First-principles data

niobium nitride (space group P-6m2), vacancy-mediated migration of Fe, N-site species + V_N pair, chemical-potential range cut off by elemental precipitation or spontaneous vacancies, stability against other compounds not imposed
functional: PBEsol on r2SCAN geometries
remark: the same calculation in r2SCAN missed its lab check; diffusion in real samples may be far faster
diffusion activation energy at the equilibrium vacancy concentration under Nb-rich conditions: 3.16 eV
diffusion activation energy at the equilibrium vacancy concentration under N-rich conditions: 5.83 eV

silicon carbide (space group P63mc), Sn_Si at the Si core of the vacancy-type Frank partial dislocation, 4H polytype, b = 1/4[0001], line direction ⟨11-20⟩, fault plane (0001), lowest-energy core found, one defect every 12.3 Å along the line
functional: dielectric-dependent r2SCAN hybrid on r2SCAN geometries
remark: the same calculation in r2SCAN missed its lab check in Si
binding energy to the dislocation in charge state 0 (positive = attractive): 1.39 eV

HZO (space group Pc), La–W defect pair (La_Zr–W_Hf), polar orthorhombic phase, Hf and Zr in alternate (001) planes, charge -2, spin 3/2, about C1 symmetry, nucleus: Hf with 7 O at 2.04 to 2.25 Å, 3.41 Å from the atom with the most spin
functional: HSE06
net unpaired spin inside the atomic Voronoi polyhedron: 0.008 electrons
atomic d spin population ρd (PAW sphere): 0.007 electrons

layered hexagonal GaN doped with 33.3 cat% Lu, held flat, pinned to the wurtzite polymorph's (0001) surface mesh, biaxial in-plane strain of -2%, cation disorder from a single Ga32Lu16N48 SQS
functional: PBEsol
remark: not checked against measurements
lattice parameter a: 3.292 Å
c lattice parameter: 5.454 Å

amorphous Ga-Zn oxide (Ga:Zn = 5:1), Ga atom (bonded to 4 O; 3.79 Å from the defect) at an O vacancy (charge 0; the missing O was bonded to 2 Ga and 1 Zn; nearest metals Zn at 1.6 Å, Ga at 1.7 Å, Ga at 1.7 Å, Ga at 3.2 Å and Ga at 3.7 Å)
functional: r2SCAN
remark: such values missed their lab check; a learned potential made the glass
⁷¹Ga NMR quadrupolar coupling parameter C_Q: 18.2 MHz
EFG asymmetry parameter η: 0.69

gaseous PO, name: phosphorus monoxide
functional: binary-encounter-Bethe (BEB) theory on G0W0 levels//ωB97X-D3(BJ)
remark: not checked against measurements
total electron impact ionisation cross-section at 70 eV: 4.81 Å²
total electron impact ionisation cross-section at 100 eV: 4.71 Å²
total electron impact ionisation cross-section at 200 eV: 3.78 Å²
total electron impact ionisation cross-section at 500 eV: 2.24 Å²
total electron impact ionisation cross-section at 1000 eV: 1.36 Å²

OH/H-terminated Si0.5Ge0.5(100) (OH on Si and H on Ge in each dimer, alternating sides of the row), etch step (*Ge)2(*GeH)Si(OH) + HF(g) + HF(g) → (*Ge)2(*GeH)SiF + HF(g) + H2O(g) (HF replacing OH, with a second HF as the proton's relay), fourfold-coordinated Si, initially 1.66 Å from O and 2.39/2.39/2.46 Å from its Ge neighbors, 1.66 Å bond dissociates, 1.22 nm² simulation cell
functional: transition-state theory on HSE06-D3(BJ)//r2SCAN+rVV10 with a ωB97M-V cluster correction
remark: r2SCAN+rVV10 missed its lab check on barriers; one random arrangement of the alloy
log10 k (k in s⁻¹, reaction from the adsorbed state, 25 °C): -5.7
log10 k (k in s⁻¹, reaction from the adsorbed state, 250 °C): 1.9
log10 k (k in s⁻¹, reaction from the adsorbed state, 600 °C): 5.9

CH3C(O)OOH + SiF2(OH)(CH2SiH3) → CH3COOH + SiF2(OH)(OCH2SiH3) (in water), 1 M in pure H2O, no dissociation, no explicit solvent waters
functional: ωB97M-V/C-PCM//B3LYP-D4
remark: checked against only a few measurements
reaction free energy at 25 °C: -299.8 kJ/mol

RhF6 + HCOOH → Rh(HCOO)F5 + HF TS (protolysis, gas phase), quartet path, step 2 of 3
functional: ωB97X-D3(BJ)
Rh-F bond length (bond that breaks during the reaction): 1.91 Å
Mayer bond order for the rhodium–fluorine bond that undergoes cleavage in the reaction: 0.62
H-O bond length (bond that breaks during the reaction): 1.00 Å
Mayer bond order for the hydrogen–oxygen bond that undergoes cleavage in the reaction: 0.88
d(Rh–O) for the bond formed by the reaction: 2.56 Å
rhodium-oxygen bond order from Mayer analysis for the bond that the reaction forms: 0.16

α-quartz germanium dioxide, F–vacancy defect pair (F_O–V_Ge), charge -3, atom: O with 2 Ge at 1.75 to 1.90 Å, part of the defect
functional: r2SCAN ΔSCF
remark: such values missed their lab check; an unsure alignment
O 1s BE shift vs. pristine crystal: -2.90 eV
initial-state contribution to the O 1s core-level shift relative to the perfect crystal: -2.67 eV

amorphous InGaZnO_x (In/Ga/Zn molar ratio 4/2/3), O atom (neighbours In at 2.05 Å (which has 5 O), In at 2.06 Å (5 O), In at 2.14 Å (5 O); 2.54 Å from the defect) at an O vacancy with one H 3.5 Å away (charge -1; as H on metal; the missing O was bonded to 3 In and 1 Zn; the metals nearest to the vacant site are In at 1.9 Å, In at 2.2 Å, In at 2.2 Å, In at 2.4 Å and Zn at 2.9 Å)
functional: r2SCAN
remark: not checked against measurements; a learned potential made the glass; it may ionize in a larger cell; metals trap two of the electrons, and in HSE06 such forms are almost never as stable as charge +1; without the cell's charged background, about 0.2 eV higher per unit of positive charge; with the core hole its sign may differ
O 1s binding energy shift without final-state effects, relative to the O average in the defect-free film: -1.42 eV
defect-induced initial-state shift in the O 1s binding energy of the same atom: -1.18 eV

hydroxylated monoclinic HfO2(-111), with 2.3 terminal OH and 2.3 bridging OH per nm², surface O atom (bonded to H and Hf, and to Si of the adsorbate; donating an H bond to F; 0.2 Å above the adsorbate-free surface's top heavy atom) beside reacted SiMe3F (split into C3H9Si (on O) and F (on Hf)), coverage 0.76 per nm²
functional: PBEsol ΔSCF on r2SCAN+rVV10 geometries
remark: its lab check passed, but had no case like this; other products may be lower
O 1s binding energy (referenced to the vacuum level of the adsorbate-free surface, calibrated to one measured line): 537.64 eV
O 1s core-level shift with respect to the substrate line: 2.30 eV

bare hexagonal La2O3(0001), ordered monolayer of the sulfonic acid C4H10O3S (R-SO3H → RSO3* + H*, R = butyl, H* on a surface anion), 4.99 molecules per nm², 2 per cell
functional: r2SCAN+rVV10 on rev-vdW-DF2 geometries
remark: this kind of calculation missed its lab check; such changes were mostly too negative; includes a rearrangement of the surface
change in work function after coating, taken as the vacuum-level step with band bending neglected: -0.71 eV

clean TiN(100) surface, ordered monolayer of the phosphonic acid C12H24F3O3P (R-PO(OH)2 → RPO3H* + ½ H2, R = 12,12,12-trifluorododecyl), grafting density 4.48 molecules/nm², 2 per simulation cell
functional: r2SCAN+rVV10 on rev-vdW-DF2 geometries
remark: this kind of calculation missed its lab check; such changes were mostly too negative
work function difference (coated minus uncoated): 2.46 eV

CH3N(CH3)CH2CH2NCH3_ads → CH3N(CH3)CH2CHNCH3_ads + H_ads on aluminum-terminated Ni2Al3(10-11)
functional: r2SCAN+rVV10//rev-vdW-DF2
remark: not checked against measurements
ΔE of reaction with adsorbates at infinite separation: -0.22 eV

clean Cu(100), ordered monolayer of the thiol C6H5F9S (R-SH → RS* + ½ H2, R = 1H,1H,2H,2H-perfluorohexyl)
functional: rev-vdW-DF2
remark: this kind of calculation missed its lab check; without the metal adatoms that real thiolates bind
surface density that minimises the energy per adsorbed molecule (2.25, 2.63 and 3.16 compared): 2.25 molecules/nm²

α-cristobalite SiO2(101) with 4.9 single silanols per nm², band of the rock of CH3 bonded to N (the 2nd highest in wavenumber of 4 such; one mode per cell) at the reacting site after the step Hf-O-H* + SiH(NMe2)3 → Hf-O-SiH(NMe2)2* + HNMe2 (earlier: HfCl4 binds at O-H and loses Cl as HCl, then H2O replaces the grafted group's Cl with OH, releasing HCl (three times)), 1.6 nm² cell
functional: PBEsol
remark: not checked against measurements; the product may have lower forms; rough, from few k-points
sum of the two in-plane components of the infrared intensity per cell: 12 km/mol

Si-N cleavage reaction in silicon nitride wet etching by aqueous HF2⁻ (model cluster SiF3-N(SiH3)2), 2 additional explicit H₂O, etchant at 1 mol L⁻¹, associative reaction path
functional: PBE0-D3(BJ)/SMD//B3LYP-D4
remark: this method missed its lab check; ωB97M-V's Si-N barriers are far below those from measured etch rates
activation free energy at 25 °C (largest rise from the reactants or any earlier minimum): 44.5 kJ/mol
log10 k (Eyring, per bond, k in s⁻¹, 25 °C, 1 M etchant): 5.0

hydroxylated MgO(111) with 13.1 bridging OH per nm², etch step *Mg + *OH + HCl(g) + H2O(g) → *Mg-Cl + H2O(g) + H2O(g) (HCl turning OH into H2O, with H2O as the proton's relay), supercell cross-section 0.91 nm²
functional: transition-state theory on RPBE//r2SCAN+rVV10
remark: not checked against measurements; a higher saddle may lie on the way; a lower path may exist; the products lie above the transition state; the saddle covers only a later part of the step; the saddle may be that of another motion
decimal logarithm of the rate constant for barrier crossing from an intermediate, k in s⁻¹, 25 °C: 5.9
decimal logarithm of the rate constant for barrier crossing from an intermediate, k in s⁻¹, 250 °C: 9.1
decimal logarithm of the rate constant for barrier crossing from an intermediate, k in s⁻¹, 600 °C: 10.8

zirconium silicate (space group I41/amd), N–vacancy defect pair (N_O–V_O), charge +2, spin 1/2, about Cs symmetry, nucleus: N with 1 Si at 1.77 Å and 2 Zr at 2.23 to 2.28 Å, part of the defect and with the most spin
functional: DD-PBE0 on HSE06 geometries
¹⁴N isotropic hyperfine coupling constant: 25.6 MHz
¹⁴N anisotropic hyperfine constant b (A∥ = a + 2b): 39.4 MHz
¹⁴N NQCC: 5.30 MHz
net unpaired spin inside the atomic Voronoi polyhedron: 0.875 electrons

amorphous In-Ga-Zn oxide (In:Ga:Zn = 2:3:1), Ga atom (neighbours O at 1.87, 1.96, 1.97, 1.98 and 2.05 Å; nearest metal In at 3.04 Å; 3.98 Å from the defect) at an O vacancy (charge +2; the missing O was bonded to 4 In; nearest metals In at 2.0 Å, In at 2.3 Å, In at 2.3 Å, In at 2.4 Å and Ga at 3.8 Å)
functional: HSE06 ΔSCF on r2SCAN geometries
remark: not checked against measurements; a learned potential made the glass; includes a lasting rearrangement of the glass; without the cell's charged background, about 0.2 eV higher per unit of positive charge
Ga 2p core-level shift (CLS) from the mean Ga binding energy in the pristine film: 0.38 eV

titanium trialuminide (space group I4/mmm), Sb on the Ti site, element-rich limits at μi = μi(pure element) or where a vacancy formation energy reaches zero, other compounds neglected
functional: RPBE on r2SCAN geometries
remark: not checked against measurements
heat of solution of bulk antimony at the Ti-rich limit: 3.35 eV
heat of solution of bulk antimony at the Al-rich limit: 1.80 eV

diamond (carbon), S–S defect pair (S_C–S_C), ground-state structure at each charge state q
functional: r2SCAN
minimum principal component of the elastic dipole tensor, charge state +2, Fermi level at the valence band maximum (positive for expansion): 46.9 eV
P2 (principal elastic dipole components ordered P1 ≤ P2 ≤ P3, positive = expansive), q = +2, EF = E_VBM: 46.9 eV
maximum principal elastic dipole, charge +2, EF − E_VBM = 0 (positive for expansion): 57.1 eV

Sb-substituted 2H-MoTe2 (P63/mmc, 1% of Te replaced, N_Sb = 2.6×10²⁰ cm⁻³), layered bulk crystal, periodic neutral dopants, pristine r2SCAN+rVV10 cell, no SOC
functional: r2SCAN on r2SCAN+rVV10 geometries
remark: not checked against measurements
rigid-band Fermi energy measured downward from the valence band edge of the dopant-free host at matched hole density: 0.097 eV
DOS at the Fermi level in the rigid-band approximation (undoped host, same hole density): 5.3e+21 per eV per cm³